Simulation summary

rev-vdW-DF2 predicts that ScCu3In2O6 in P-3m1 has a calculated band gap of 0.62 eV.
HSE06 hybrid DFT gives Cu₂CdHfSe₂Te₂ in No. 42 (biaxially strained by +1% in the (001) plane) a calculated band gap of 1.59 eV.
PBEsol+D3 gives SrCaTe₂ in No. 123 a calculated band gap of 1.70 eV.
HSE12 gives Ir₂In₂B in No. 71 (at 1.5 GPa) a calculated band gap of 0.00 eV.